Co₂Ni₃Al₂ [C2/m], (110) slab, 9.8 Å thin film by DFT-PBEsol → net moment 0.42 μB per atom
Bi₄As₂S₃ [P-3m1], neutral vacancy on the S sublattice (3-fold site), supercell of 36 atoms by r2SCAN+D3(BJ) → mean outward shift of the defect site's first shell of neighbours -0.035 Å, largest shift of a host atom 0.146 Å